HSE06 predicts that α-AgF2 has an average altermagnetic spin splitting (HSE06) of 0.035 eV. r2SCAN gives CaCl3CsF18 (P3) a net spin moment of 0.00 μB/atom. r2SCAN+rVV10 predicts that S3Te2 (P1) has a formation energy from the elements of 0.02 eV atom⁻¹. PBEsol gives HfPtGe (Pnma) a bulk modulus of 194 GPa. r2SCAN gives AlInO5Sr2 (I4/mmm) a net spin moment of 0.00 μB/atom. r2SCAN gives FeRhPd6 (Fm-3m) an atomic volume of 14.6 Å3/atom. r2SCAN predicts that B6GaMn22 (Imm2) has a bulk modulus of 105 GPa. r2SCAN gives InN5Ti4 (I4/m) a net spin moment of 0.00 μB/atom. r2SCAN+rVV10 gives Be5P3 (I-4m2) a net spin moment of 0.00 μB/atom. r2SCAN predicts that Ni3Cu13 (Amm2) has a formation energy from the elements of 0.03 eV atom⁻¹. r2SCAN+rVV10 predicts that Sn2VO3(BO3) (P21) has a mass density of 5.02 g/cm^3, a signed distance to the hull of all other phases (positive above) of 97 meV per atom and a crystal binding energy relative to isolated atoms of 5.65 eV atom⁻¹. In the lab, Ge3N4 (phase not stated) shows a formation enthalpy of -15.1 kcal/mol, or -0.0935 eV/atom (298 K). r2SCAN predicts that Ge3N4 (Cm) has a formation energy from the elements of 0.12 eV atom⁻¹. r2SCAN+U gives Al8Cr3O15 (P2/m) a shear modulus of elasticity of 80 GPa and a Young's modulus of elasticity of 211 GPa. r2SCAN+rVV10 predicts that Mg2Si3Te4S4 (I-42m) has a formation energy from the elements of -0.63 eV atom⁻¹. r2SCAN+U+rVV10 predicts that F7FeZr (P21) has a mass density of 4.08 g/cm^3 and a signed distance to the hull of all other phases (positive above) of 22 meV per atom. r2SCAN gives the (111) surface of CsAuI4O12 (P-1) (remark: perhaps lowered by a distortion) a surface energy of 0.33 J/m^2.